compound, symmetry, system, method, remark, total spin magnetic moment of the cell [Bohr magnetons], maximum site-projected spin moment [Bohr magnetons]
Sc3InN4, "P4/mmm, no. 123", "neutral N vacancy (next to 6 Sc), cell size N_atoms = 32", DFT (PBEsol), doubtful, 0.407, 0.030
NiO, R-3m, "neutral F interstitial, 28-atom cell", RPBE, -, 1, 1.393